Calculated properties

With SCAN, we obtain for ZrPtS4 (space group C2/m) (-0.8% uniaxial strain along [001]) a conduction-band effective mass of 0.41 m_e.
With optB88-vdW, we obtain for LiPO3 (lithium metaphosphate) (space group R3m, rhombohedral) a conduction-band effective mass of 0.62 m_e.
Calculations on SiGeO4 (space group P1, triclinic) (under 2 GPa) with r2SCAN meta-GGA yield a conduction-band effective mass of 0.57 m_e.
With r2SCAN meta-GGA, we obtain for tetragonal K2SnCl6 (space group P4/mnc) (+3% uniaxial strain along [001], other dimensions held) a conduction-band effective mass of 0.69 m_e.
Calculations on BaSr2Zr3O9 (space group P-3m1, trigonal) with DFT (PBEsol) yield a conduction-band effective mass of 0.48 m_e.
Calculations on ZrHfO4 (space group P-4m2, tetragonal) with DFT (PBE) yield a conduction-band effective mass of 0.88 m_e.
Calculations on Li2S (space group Fm-3m) (on the lattice of Li2Se) with DFT (PBE) yield a conduction-band effective mass of 0.44 m_e.
Calculations on Cu2S (cuprous sulfide) (space group P4_32_12, tetragonal) (+1% uniaxial deformation along [110], cell otherwise fixed) with r2SCAN+D3(BJ)-ATM yield a conduction-band effective mass of 0.29 m_e.
With DFT-LDA, we obtain for Au8O3S (space group P-42m, tetragonal) (+1.6% (001) biaxial strain) a conduction-band effective mass of 0.61 m_e.
Calculations on cubic BZO with LAK yield a conduction-band effective mass of 0.54 m_e.
With DFT (PBEsol), we obtain for Y2InGaO6 (space group P-6m2) (+1% biaxial strain in the (0001) plane) a conduction-band effective mass of 0.37 m_e.
With PW91, we obtain for Sn9Ge3O16 (space group C222, orthorhombic) a conduction-band effective mass of 0.32 m_e.
Calculations on Pb2HfZrO6 (space group Fm-3m, cubic) with DFT-LDA yield a conduction-band effective mass of 0.27 m_e.
Calculations on Pb2SnTiO6 (space group P4/mmm) with DFT (PBE) (remark: doubtful) yield a conduction-band effective mass of 0.75 m_e.
Calculations on ScInGaN3 (space group P3m1, trigonal) (-2.4% (10-10) biaxial strain) with AM05 yield a conduction-band effective mass of 0.40 m_e.
With GFN1-xTB (tight binding), we obtain for WSeS (space group P-3m1) (-1.2% uniaxial strain along [1-100]) a conduction-band effective mass of 0.58 m_e.
Calculations on K3TaO8 (space group I-42m, tetragonal) (-1.5% (001) biaxial strain) with DFT-LDA yield a conduction-band effective mass of 1.49 m_e.
Calculations on WMoO6 (space group Amm2, orthorhombic) (+3.38% [010]/[001] shear strain) with r2SCAN+rVV10 (remark: doubtful) yield a conduction-band effective mass of 0.46 m_e.
With DFT-LDA, we obtain for SnGe2N4 (space group Imma) (+1.5% biaxial strain in the (001) plane) a conduction-band effective mass of 0.11 m_e.
With DFT (PBEsol), we obtain for CdZnS2 (space group P3m1, trigonal) (uniaxially strained by +1% along [11-20]) a conduction-band effective mass of 0.13 m_e.
With DFT (PBE), we obtain for Ba2OTe (space group R-3m, rhombohedral) a conduction-band effective mass of 0.44 m_e.
Calculations on Sc3InAl2N6 (space group C2, monoclinic) (uniaxially strained by -1% along [001]) with rev-vdW-DF2 yield a conduction-band effective mass of 0.47 m_e.
Calculations on Hf2ZrS6 (space group P-3m1) (+3% shear strain between [11-20] and [1-100]) with optB88-vdW (remark: doubtful) yield a conduction-band effective mass of 0.59 m_e.
Calculations on Ga4P3As (space group Amm2, orthorhombic) with DFT (PBEsol) yield a conduction-band effective mass of 0.33 m_e.